According to r²SCAN, Os2TaSc (Fm-3m) has an atomic volume of 16.1 Å^3/atom. According to r²SCAN, Fe2ThGe2 (I4/mmm) has an atomic volume of 17.6 Å^3/atom. At the r²SCAN level, GaSrAsO (P6_3mc) shows an atomic volume of 20.7 Å^3/atom. According to r²SCAN, GaIn2P3 (I-4m2) has an atomic volume of 23.8 Å^3/atom.